According to PBEsol on HSE06 geometries, the O interstitial paired with the O interstitial in 4H-SiC in P6_3mc (4H polytype, charge -1, spin 1/2, about C1 symmetry, nucleus: Si with 2 O at 1.63 to 1.75 Å and 3 C at 1.87 to 1.95 Å, 1.95 Å from the atom with the most spin) (remark: this charge is never the stable one) has a spin-up minus spin-down electron count in the atom's Voronoi cell of 0.016 electrons.

At the r2SCAN on HSE06 geometries level, the C interstitial paired with substitutional Sb in diamond cubic Si in Fd-3m (charge +2, spin 1/2, about Cs symmetry, nucleus: Si with 1 C at 1.77 Å and 2 Si at 2.29 Å, 1.77 Å from the atom with the most spin) shows a spin-up minus spin-down electron count in the atom's Voronoi cell of 0.005 electrons.

According to HSE06, a N dopant on an O site paired with a N dopant on an O site in monoclinic HfO2 in P2_1/c (charge +2, spin 1, on the O site with 3 Hf at a mean 2.08 Å and the O site with 3 Hf at a mean 2.08 Å, about C1 symmetry, nucleus: Hf with 5 O at 2.01 to 2.16 Å and 2 N at 2.22 to 2.35 Å, 2.22 Å from the atom with the most spin) has a spin-up minus spin-down electron count in the atom's Voronoi cell of 0.078 electrons, a spin-up minus spin-down p occupation in the atom's PAW sphere of 0.004 electrons and a d contribution to the site's PAW-sphere spin magnetisation of 0.063 electrons.

At the r2SCAN on HSE06 geometries level, a C dopant on a N site paired with an Al dopant on a Si site in β-Si3N4 (charge +1, spin 1/2, on the N site with 3 Si at a mean 1.73 Å, about C1 symmetry, nucleus: Si with 3 N at 1.71 to 1.73 Å and 1 C at 1.93 Å, 1.93 Å from the atom with the most spin, the higher in isotropic coupling's size of 2 such) shows a spin-up minus spin-down electron count in the atom's Voronoi cell of -0.001 electrons.

At the DD-PBE0 on HSE06 geometries level, an In dopant on an Al site in alpha-Al2O3 (charge +1, spin 1/2, about C1 symmetry, nucleus: Al with 6 O at 1.82 to 1.96 Å, 1.95 Å from the atom with the most spin) shows a spin-up minus spin-down electron count in the atom's Voronoi cell of -0.004 electrons.

At the r2SCAN on HSE06 geometries level, an O interstitial in cubic Y2O3 (charge -1, spin 1/2, about C1 symmetry, nucleus: Y with 7 O at 2.25 to 2.46 Å, 2.46 Å from the atom with the most spin) (remark: this charge is never the stable one) shows a spin-up minus spin-down electron count in the atom's Voronoi cell of 0.004 electrons.

According to r2SCAN on HSE06 geometries, a vacancy of Ga in zinc-blende GaP in F-43m (charge -1, spin 1, about C3v symmetry, nucleus: P with 4 Ga at 2.36 to 2.39 Å, 3.91 Å from the atom with the most spin, mean of 6 alike) has a spin-up minus spin-down electron count in the atom's Voronoi cell of 0.042 electrons.

At the PBEsol on HSE06 geometries level, the O interstitial paired with a Ge vacancy in diamond-cubic Ge (at the measured lattice, charge -1, spin 1/2, about Cs symmetry, nucleus: Ge with 4 Ge at 2.46 to 2.55 Å, 5.55 Å from the atom with the most spin) (remark: probably depends on the cell's size; sensitive to the k-mesh) shows a spin-up minus spin-down electron count in the atom's Voronoi cell of 0.045 electrons.